formula & symmetry & case & method & calculated bandgap [eV] \\
\hline
Ru$_5$AuGa$_6$ (001) & Immm, No. 71 & slab thickness = 12.7 Å & r2SCAN+rVV10+SOC & 0.0 \\